Simulation summary

formula; space group; case; functional; remark; result
orthorhombic GeO; Pca21, no. 29; sheet, 1L nanosheet; HSEsol; -; "computed smallest direct gap 4.474 eV; hole mass (harmonic mean over directions) 1.869 m_e"
orthorhombic Rb2CuCl2Br2(0 0 1); Cmce, no. 64; 3.6 Å thick film; r²SCAN; -; electron affinity 4.80 eV
trigonal Mg3LaAl8; P3m1, no. 156; germanium-on-aluminum substitution (site 1 of 4), 12.5% Ge doping; SG4; -; density of states within about 0.4 eV of the Fermi level 0.451 states/eV per atom
monoclinic Ti4TaAl5; P2/m, no. 10; -; r²SCAN; -; "lattice constant a 6.945 Å; lattice constant b 2.817 Å; lattice constant c 8.630 Å"
Ir2RhNiAl4; P4mm; neutral Ni-on-Ir antisite (8-fold site), 32-atom cell, from the pure elements; r²SCAN; -; formation energy 0.92 eV
monoclinic Pt11In5; P2/m, no. 10; neutral platinum vacancy defect (site 3 of 7), in the platinum-rich limit, using a cell of 32 atoms; r²SCAN+SOC; doubtful: it includes the strain energy of another functional's geometry; formation energy 1.01 eV
tetragonal SnGe2; I41/amd, no. 141; indium-on-tin substitution, 1 of 10 replaced; N12; -; density of states within about 0.4 eV of the Fermi level 0.171 states/eV per atom
Ir3Pt; R-3m; (11-20) surface, 6.8 Å film; r²SCAN; -; "mean distance to the nearest neighbour 2.602 Å; distance between the film's outermost nuclei 5.398 Å; shortest distance between two atoms 2.574 Å"